## C₁₂H₂₆O₂ (P2₁/c)
r²SCAN+rVV10 shifted to the HSE06 gap results
E_onset (direct absorption, α = 1/μm): 7.75 eV
calculated absorption threshold measured from the band-gap energy: 0.28 eV
E_onset (direct absorption, α = 10/μm): 8.69 eV
α_dir(589 nm): 0.00 per μm
limiting efficiency of a 0.5-micrometre-thick solar cell based on the direct absorption spectrum: 0.0 %

## BeIBr (Ima2)
r²SCAN+rVV10 shifted to the HSE06 gap results
E_onset (direct absorption, α = 1/μm): 5.83 eV
calculated absorption threshold measured from the band-gap energy: 0.32 eV
E_onset (direct absorption, α = 10/μm): 6.20 eV
α_dir(589 nm): 0.00 per μm
limiting efficiency of a 0.5-micrometre-thick solar cell based on the direct absorption spectrum: 0.0 %